the gas-phase reaction MoOF4 + SiCl(OSiH3)3 → MoOClF3 + SiF(OSiH3)3, second reactant: a molecular model of a chloride; surface modeled: silica; ωB97X-D3(BJ); internuclear separation of the reacting Mo–F bond in the first reactant: 1.84 Å; MBO(Mo–F) for the reacting bond in the first reactant: 0.90; Hirshfeld charge of Mo in the first reactant: 1.13 e; r(Si-Cl) for the reacting bond of reactant 2: 2.06 Å; Mayer bond order of the reacting Si-Cl bond in the second reactant: 1.12; Hirshfeld atomic charge of Si at the reaction center in reactant 2: 0.57 e
aqueous oxidation of the Si-Si bond of SiH2(SiH3)-SiH3 (a cluster model of silicon) by H2O2 with F⁻, microsolvated by 3 additional waters, 1 M etchant with its components preassociated, oxidation via a stepwise route; PBE0-D3(BJ)/SMD//B3LYP-D4 (remark: this method missed its lab check); maximum Gibbs energy rise from the reactants or any minimum to a later transition state at 25 °C: 92.5 kJ mol⁻¹; log10 k (Eyring, per bond, k in s⁻¹, 25 °C, 1 M preassociated etchant): -3.4
Si(001)-2×1 surface without adsorbates, band of the Ge-Si stretch of SiH bonded to two Cl and Ge (mixed with the motion of the slab's own bonds; one mode per cell) at the reacting site after the step SiH2Cl2(g) → SiHCl2* + H* (at the two atoms of one dimer (bare Si and bare Ge)), computational cell 2.4 nm² in area; r2SCAN+rVV10 (remark: the product may have lower forms); bond length averaged over the stretching bonds: 2.358 Å; Cartesian interatomic force constant along the bond: 9.2 eV/Å²; contribution of the assigned motion to the band: 53 %
amorphous Ga-Zn oxide (Ga:Zn = 2:1), Ga atom (bonded to 5 O at 1.83 to 2.17 Å), defect-free, quenched sample 2; HSE06 on r2SCAN geometries (remark: such values missed their lab check; a learned potential made the glass); C_Q(⁷¹Ga): -21.3 MHz